DFT results

## otherwise H-covered 2×1 surface of 3C-SiC(001), reaction SiH2Cl2(g) → SiHCl2* + H* (dissociative adsorption) at the two atoms of one dimer (bare Si and bare Si), 1.52 nm² cell
r2SCAN+rVV10 results
interatomic distance of the newly created Si-Si bond in the reaction product: 2.38 Å
product-state bond length of the newly formed H–Si bond: 1.48 Å